Computed values

When Sc–vacancy pair on the Al sublattice in cubic Al<sub>3</sub>Sc (scandium trialuminide) (Pm-3m) is calculated with r²SCAN (remark: this method missed its lab check on diffusion in compounds), the diffusion energy barrier is 1.15 eV and the E<sub>a</sub> of diffusion including the defect formation energy, stoichiometric compound at 300 °C is 4.13 eV.
We ran GGA-PBEsol on Mg migration by the interstitial mechanism in Si2N2O (Cmc21) (path: the lowest for long-range travel along one line, charge +2) (remark: not checked against measurements) and found that its diffusion energy barrier is 0.62 eV, its migration volume (positive if pressure raises the barrier) is 10.6 Å³, its strain derivative of the migration barrier for biaxial strain in the (001) plane (tensile positive) is -120 meV/% and its strain derivative of the migration barrier for uniaxial stress along [100] (tensile strain positive) is 25 meV/%.
We ran PBEsol on r²SCAN geometries on zinc interstitial migration in cubic WN (tungsten mononitride) (Pm-3m) (remark: not checked against measurements) and found that its 3D migration barrier is 5.14 eV and its highest saddle-point energy along the Zn diffusion path relative to bulk Zn is 6.75 eV.
When Ni migration by the interstitial mechanism in 4H-SiC (P63mc) (path: the lowest for long-range travel within one plane, charge 0) is calculated with HSE (remark: not checked against measurements), the diffusion energy barrier is 1.81 eV, the migration volume (positive if pressure raises the barrier) is 4.8 Å³, the strain derivative of the migration barrier for biaxial strain in the (001) plane (tensile positive) is -36 meV/%, the minimum strain derivative of the migration barrier over orientations, uniaxial stress along [100] (tensile strain positive) is -62 meV/% and the maximum strain derivative of the migration barrier over orientations, uniaxial stress along [100] (tensile strain positive) is 10 meV/%.
When the Ru adatom on the Al/Ru-terminated (110) surface of Os<sub>2</sub>Al<sub>3</sub>-type Ru<sub>2</sub>Al<sub>3</sub> (ideal, unreconstructed surface) is calculated with r²SCAN (remark: this method missed its lab check on pure metals' adatoms; its lowest form is Ru on Al's site plus Al adatom; uses lower magnetic states in which it wasn't relaxed; this ideal face wouldn't be stable in equilibrium), the migration barrier parallel to [-110] is 1.00 eV, the diffusion activation energy Q = E<sub>f</sub> + E<sub>m</sub> along [-110], stoichiometric crystal at 300 °C is 2.61 eV, the E<sub>m</sub> along [-110] (from the lowest metastable state on the path) is 0.28 eV, the transition-state energy relative to the unreconstructed defect for migration along [-110] is 0.33 eV, the migration barrier perpendicular to [-110] is 1.33 eV and the Q<sub>⊥</sub> (E<sub>f</sub> + E<sub>m</sub>) for diffusion perpendicular to [-110], stoichiometric crystal at 300 °C is 2.93 eV.
We ran PBEsol on r²SCAN geometries on ruthenium diffusion via vacancies in cubic RuTi (Pm-3m) (native-atom diffusion, not impurity diffusion) (remark: not checked against measurements; an upper bound; activation energies built on it missed their lab check) and found that its 3D migration barrier is 4.22 eV.
We ran optB86b-vdW on r²SCAN geometries on Mn migration by the vacancy mechanism in TaSi2 (P6222) (on Ta's site, paired with a vacancy of Ta) (remark: not checked against measurements; an upper bound; a lower path may be missing; activation energies built on it missed their lab check) and found that its E<sub>m</sub> along [001] is 5.60 eV, its upper-bound activation energy for migration in three dimensions is 5.74 eV and its energy of the highest solute–vacancy exchange transition state above the lowest-energy solute–vacancy pair is 3.19 eV.
When diffusion of the Ti vacancy along the coincidence interface of C54 TiSi2(001) with bcc Ta(110) (matched at 6:15 surface cells, rotated by 10.7°, Ta strained by 1.6% and 0.2%, with a the shortest axis and c the longest) is calculated with GGA-PBEsol (remark: the same calculation in r2SCAN missed its lab check; an idealized interface; may depend on the cell's width), the E<sub>m</sub> along [110] is 2.60 eV, the in-plane diffusion barrier normal to [110] is 2.60 eV, the lowest-direction migration energy relative to bulk is -1.24 eV and the migration barrier in the easiest direction minus the bulk's, plus the segregation energy is -3.54 eV.
When F migration by the interstitial mechanism in Au (Fm-3m) (path: the lowest for long-range travel) is calculated with RPBE, the diffusion energy barrier is 0.34 eV.
When the La adatom on Al/La-terminated C15 Al2La(111) (as-cleaved surface cell kept, top atoms shifted to the lowest minimum found) is calculated with GGA-PBEsol (remark: the same calculation in r2SCAN missed its lab check on pure metals' adatoms), the migration energy E<sub>m</sub> is 1.28 eV.
When Al migration by the vacancy mechanism in Rh (Fm-3m) (on Rh's site, paired with a vacancy of Rh) is calculated with RPBE on r²SCAN geometries (remark: not checked against measurements), the 3D migration barrier is 1.50 eV, the energy of the highest solute–vacancy exchange transition state above the lowest-energy solute–vacancy pair is 0.70 eV and the solute–vacancy binding energy (positive = attractive) is 0.04 eV.
When Mg migration by the vacancy mechanism in fcc Ir (Fm-3m) (path: the lowest for long-range travel, on Ir's site, paired with a vacancy of Ir) is calculated with GGA-PBEsol, the diffusion energy barrier is 2.80 eV.
When O migration by the interstitial mechanism in zinc-blende GaAs (F-43m) (path: the lowest for long-range travel, charge 0) is calculated with GGA-PBEsol, the diffusion energy barrier is 1.34 eV.
We ran GGA-PBEsol on Pt–vacancy pair on the Si sublattice in tetragonal Pt<sub>2</sub>Si (diplatinum silicide) (I4/mmm) (remark: the same calculation in r2SCAN missed its lab check on diffusion in compounds; a lower path may exist) and found that its migration barrier perpendicular to the c axis is 2.40 eV, its activation energy for diffusion in the basal plane (formation + migration), stoichiometric crystal at 300 °C is 6.66 eV, its migration barrier along c is 2.69 eV and its activation energy for diffusion along c (formation + migration), stoichiometric crystal at 300 °C is 6.95 eV.
We ran RPBE on r²SCAN geometries on cobalt interstitial migration in tetragonal Ti<sub>2</sub>CN (I4<sub>1</sub>/amd) (ordered alloy) (remark: not checked against measurements) and found that its E<sub>m</sub> along [100] is 0.79 eV, its 3D migration barrier is 1.15 eV and its highest saddle-point energy along the Co diffusion path relative to bulk Co is 6.01 eV.
When ruthenium interstitial migration in trigonal Nb<sub>2</sub>N (niobium subnitride) (P-31m) is calculated with PBEsol on r²SCAN geometries (remark: not checked against measurements; a lower, disordered structure isn't counted), the migration energy in the (001) plane is 0.43 eV, the 3D migration barrier is 1.38 eV and the highest saddle-point energy along the Ru diffusion path relative to bulk Ru is 6.51 eV.
We ran HSE06 on r²SCAN geometries on vacancy-assisted cobalt migration in hexagonal TiB<sub>2</sub> (titanium diboride) (P6/mmm) (Ti-site substitutional–vacancy pair, vacancy also on the Ti site) (remark: not checked against measurements; a hybrid on so coarse a k-mesh is unreliable in a metal; activation energies built on it missed their lab check) and found that its migration energy in the (001) plane is 5.13 eV.
When germanium interstitial migration in monoclinic InGaZnO<sub>4</sub> (indium gallium zinc oxide) (P2/m) (with its cations ordered, path: the lowest for long-range travel along one line, charge +2) is calculated with r²SCAN (remark: not checked against measurements), the diffusion energy barrier is 1.57 eV.
We ran GGA-PBEsol on the Si vacancy in the terminating Si layer of C49 ZrSi<sub>2</sub>(130) (ideal bulk truncation, energetically most favorable termination) (remark: the same calculation in r2SCAN missed its lab check on pure metals' adatoms; a lower path may exist; this ideal face wouldn't be stable in equilibrium) and found that its migration barrier perpendicular to [001] is 2.07 eV.
We ran RPBE on the Ni vacancy on Al-terminated D513 Ni2Al3(10-10) (ideal bulk truncation, energetically most favorable termination) (remark: the same calculation in r2SCAN missed its lab check on pure metals' adatoms; its lowest form is Al vacancy plus Al on Ni's site; a lower path may exist) and found that its migration barrier parallel to [010] is 1.88 eV, its transition-state energy relative to the unreconstructed defect for migration along [010] is 1.81 eV, its migration barrier perpendicular to [010] is 2.31 eV and its E<sub>saddle</sub> (⊥ [010], relative to the unreconstructed defect) is 2.24 eV.
When the Al vacancy on Al/Ti-terminated Cmmm Al2Ti(010) (most stable ideal termination, axes chosen so that a < b) is calculated with GGA-PBEsol (remark: the same calculation in r2SCAN missed its lab check on pure metals' adatoms), the migration barrier parallel to [100] is 2.43 eV, the diffusion activation energy Q = E<sub>f</sub> + E<sub>m</sub> along [100], stoichiometric crystal at 300 °C is 4.05 eV, the migration barrier perpendicular to [100] is 2.46 eV and the Q<sub>⊥</sub> (E<sub>f</sub> + E<sub>m</sub>) for diffusion perpendicular to [100], stoichiometric crystal at 300 °C is 4.08 eV.
When vacancy-assisted lithium migration in cubic Cu (copper) (Fm-3m) (Cu-site substitutional–vacancy pair, vacancy also on the Cu site) is calculated with r²SCAN (remark: not checked against measurements), the 3D migration barrier is 0.77 eV, the energy of the highest solute–vacancy exchange transition state above the lowest-energy solute–vacancy pair is 0.30 eV and the solute–vacancy binding energy (positive = attractive) is 0.04 eV.
When Ca<sub>i</sub> in orthorhombic CaSi (calcium monosilicide) (Cmcm) is calculated with r²SCAN (remark: this method missed its lab check on diffusion in compounds; uses lower magnetic states in which it wasn't relaxed), the E<sub>m</sub> (∥ a) is 0.77 eV, the total activation enthalpy of diffusion along [100], ΔH<sub>f</sub> + ΔH<sub>m</sub>, at stoichiometry and 300 °C is 4.62 eV, the migration barrier along c is 1.27 eV and the activation energy for diffusion along c (formation + migration), stoichiometric crystal at 300 °C is 5.12 eV.
When diffusion of the Ir self-interstitial along the Σ5 (310)[001] symmetric tilt grain boundary in CsCl-type IrAl is calculated with r²SCAN (remark: not checked against measurements; a path might leave an antisite behind; may depend on the cell's width), the E<sub>m</sub> along [1-30] is 4.69 eV, the lowest-direction migration energy relative to bulk is 1.64 eV and the migration barrier in the easiest direction minus the bulk's, plus the segregation energy is -6.14 eV.
When Cu migration by the vacancy mechanism in Ti5Si3 (P63/mcm) (on Ti's site, paired with a vacancy of Ti) is calculated with optB86b-vdW on r²SCAN geometries (remark: not checked against measurements; activation energies built on it missed their lab check), the E<sub>m</sub> along [001] is 2.35 eV, the upper-bound activation energy for migration in three dimensions is 2.59 eV and the energy of the highest solute–vacancy exchange transition state above the lowest-energy solute–vacancy pair is 1.28 eV.
When vacancy-assisted rhodium migration in cubic NiAl (nickel monoaluminide) (Pm-3m) (Al-site substitutional–vacancy pair, vacancy also on the Al site) is calculated with r²SCAN (remark: not checked against measurements; a lower, disordered structure isn't counted; an upper bound; activation energies built on it missed their lab check), the 3D migration barrier is 2.33 eV and the energy of the highest solute–vacancy exchange transition state above the lowest-energy solute–vacancy pair is 1.10 eV.
We ran GGA-PBEsol on Os vacancy in OsAl (Pm-3m) (remark: the same calculation in r2SCAN missed its lab check on diffusion in compounds) and found that its diffusion energy barrier is 2.98 eV and its E<sub>a</sub> of diffusion including the defect formation energy, stoichiometric compound at 300 °C is 4.50 eV.
We ran r²SCAN on diffusion of the Al self-interstitial along the coincidence interface of Al3Sc(111) with O-terminated α-quartz SiO2(0001) (matched at 3:4 surface cells, rotated by 30°, SiO2 strained by 1.7% and 1.7%) (remark: this method missed its lab check; an idealized interface; a lower structure may exist) and found that its E<sub>m</sub> along [10-1] is 1.21 eV, its E<sub>m</sub> along [-12-1] is 1.21 eV, its lowest-direction migration energy relative to bulk is 1.14 eV and its migration barrier in the easiest direction minus the bulk's, plus the segregation energy is -1.61 eV.
We ran HSE on boron interstitial migration in bixbyite yttrium sesquioxide (path: the lowest for long-range travel, charge +3) (remark: not checked against measurements) and found that its diffusion energy barrier is 2.27 eV.
When vacancy-assisted palladium migration in tetragonal CuAl<sub>2</sub> (copper dialuminide) (I4/mcm) (Al-site substitutional–vacancy pair, vacancy also on the Al site) is calculated with r²SCAN (remark: not checked against measurements; activation energies built on it missed their lab check), the E<sub>m</sub> along [001] is 0.84 eV, the upper-bound activation energy for migration in three dimensions is 0.89 eV and the energy of the highest solute–vacancy exchange transition state above the lowest-energy solute–vacancy pair is 0.84 eV.
When diffusion of the Sc self-interstitial along the coincidence interface of Al3Sc(111) with Si-terminated 3C-SiC(111) (4:13 coincidence cell, rotation angle 13.9°, SiC strained by 4.1% and 4.1%) is calculated with r²SCAN (remark: this method missed its lab check; an idealized interface; the defect's lowest form includes an antisite, and might come apart; a path might leave an antisite behind; may depend on the cell's width), the E<sub>m</sub> along [10-1] is 1.92 eV, the E<sub>m</sub> along [-12-1] is 1.92 eV, the lowest-direction migration energy relative to bulk is 1.12 eV and the migration barrier in the easiest direction minus the bulk's, plus the segregation energy is -1.32 eV.
When V<sub>Al</sub> in tetragonal Os<sub>2</sub>Al<sub>3</sub> (I4/mmm) is calculated with RPBE (remark: the same calculation in r2SCAN missed its lab check on diffusion in compounds; uses lower magnetic states in which it wasn't relaxed), the migration barrier perpendicular to the c axis is 0.87 eV, the activation energy for diffusion in the basal plane (formation + migration), stoichiometric crystal at 300 °C is 3.04 eV, the migration barrier along c is 1.94 eV and the activation energy for diffusion along c (formation + migration), stoichiometric crystal at 300 °C is 4.12 eV.